Calculated properties

formula  case  theory  shortest Cu–O bond distance between the central atom and a ligand [Å]  upper end of the range of central Cu to ligand O distances [Å]  Cu-N bond length (central atom to ligand) [Å]  IAO partial charge of the central Cu atom [e]  Bader partial charge on the Cu centre [e]
gaseous Cu(hfac)2(py)  hfac: hexafluoroacetylacetonato, py: pyridine  PBE0-D3(BJ)  1.937  2.178  2.011  1.31  1.28